Simulation summary

A neutral vacancy on the Se sublattice (V_Se) (site 2 of 2) in triclinic Sc6PtP2Se3 (space group P-1, No. 2) (36-atom cell) was studied in GGA-PBEsol, where its mean density of states in a window of roughly ±0.4 eV centred on E_F equals 0.537 states/eV per atom.
Se replacing Br (Se_Br) in monoclinic RbCaBrI2 (space group P2_1/m, No. 11) (1 in 6) was studied in GGA-PBEsol (remark: doubtful: the result may have an error that comes from the set-up or the analysis), where its largest single-site spin moment (m_max) equals 0.542 Bohr magnetons.
The (100) surface of Sc5SiTe4 (space group I4/m) (18.2 Å film) was studied in GGA-PBEsol, where its vacuum work function equals 3.3 eV.
Within r²SCAN, tetragonal LaIr2Ge2 (space group P4/nmm, No. 129) is found to have an a-axis length of 4.289 Å, a unit cell dimension c of 10.17 Å, a theoretical density of 11.87 g/cm3, a mean nearest-neighbour distance of 2.646 Å and a min. internuclear distance of 2.477 Å. Experimentally, it has a = 4.273, c = 10.134 Å (CaBe2Ge2 type).
rhombohedral La2PbSnO6 (space group R3, No. 146) was studied in MACE-MPA-0 (machine-learned potential), where its formation enthalpy equals -2.5 eV atom⁻¹.
The (110) surface of HfCrFeAl (space group F-43m) (4.3 Å film) was studied in PBEsol+DMFT, where its largest long-lived d-shell local moment in the paramagnetic state equals 3.194 Bohr magnetons and its largest instantaneous d-shell magnetic moment equals 3.502 Bohr magnetons.
A neutral vacancy on the F sublattice (V_F) (site 1 of 2) in post-perovskite NaZnF3 (30-atom cell) was studied in ωB97X, where its theoretical E_gap (HOMO-LUMO) equals 5.144 eV and its largest single-site spin moment (m_max) equals 0.124 Bohr magnetons.
Within GGA-PBEsol, CsVS3 (space group P-1) is found to have a V/N of 27 Å^3/atom.
A neutral Ti-on-Sb antisite defect (Ti_Sb) (next to 10 Ti) in monoclinic Ti10PdSb5 (space group C2, No. 5) (32-atom cell, from the pure elements) was studied in DFT-LDA (remark: doubtful: it includes the strain energy of another functional's geometry), where its formation energy E_f equals 2.1 eV.
A neutral vacancy on the Ti sublattice (V_Ti) (site 2 of 3) in hexagonal Ti6TaAlC4 (space group P-6m2, No. 187) (48-atom cell, from the pure elements) was studied in mBEEF (remark: doubtful: it includes the strain energy of another functional's geometry), where its formation energy E_f equals 5.1 eV.
Within GGA-PBEsol, cubic Rb2ReCl6 (space group Fm-3m, No. 225) (remark: not the ground state) is found to have a net spin moment of 0.3 μB per atom.
As replacing P (As_P) in hexagonal SrPdP (space group P6_3/mmc, No. 194) (1 in 8) was studied in vdW-DF3-opt1 (remark: doubtful), where its mean density of states in a window of roughly ±0.4 eV centred on E_F equals 0.567 states/eV per atom.